Computed values

According to DFT-PBEsol, monoclinic AuAgPb3 (space group C2) (-1.5% uniaxial strain parallel to [001]) has an electronic DOS in a window of about ±0.2 eV centered on the Fermi energy of 0.426 states/eV per atom, a strain energy of 0.227 meV per atom and a stress along the uniaxial loading direction (positive for tension) of -0.193 GPa.

At the MACE-MPA-0 (machine-learned potential) level, hexagonal Al4AsPO3 (space group P-6m2) (remark: without LO-TO splitting) shows a maximum zone-center phonon frequency (no LO-TO splitting) of 579 1/cm.

At the rev-vdW-DF2 level, monoclinic Sn3GeS4 (space group Cm) shows a theoretical density of 4.766 g/cm³, an average nearest-neighbor distance ⟨dNN⟩ of 2.560 Å, a unit cell dimension a of 5.815 Å, a unit-cell parameter b of 5.732 Å, a cell length c of 11.65 Å and an angle β between the conventional lattice vectors a and c of 90.07 deg.

According to revPBE, trigonal TiSiC2 (space group P3m1) (-1% (11-20) biaxial strain) has a calculated energy gap of 0.48 eV.

According to PBE+D3(BJ), orthorhombic TaMoSe4 (space group Pmmn) (-1.5% (010) biaxial strain) has a V/N of 20.0 Å³/atom.

At the DFT-PBEsol level, orthorhombic WMo (space group Pmmm) (-4.5% (100) biaxial strain) shows a V/N of 14.8 Å³/atom.

At the DFT-PBEsol level, tetragonal Cs3CdBr5 (space group I4/mcm) (keeping the Cs3ZnBr5 lattice) shows a conduction-band effective mass of 0.42 mₑ.

According to DFT (r2SCAN), tetragonal WMoO6 (space group P4/mmm) has a V/N of 13.7 Å³/atom.